| Formula | Symmetry | Method | Remark | Energy of mixing from PtPd2 and PtAu2 in the P-3m1 structure [meV/atom] |
|---|---|---|---|---|
| Pt4Pd3Au5 | Cm, #8 | HSE12 | doubtful | -45.10 |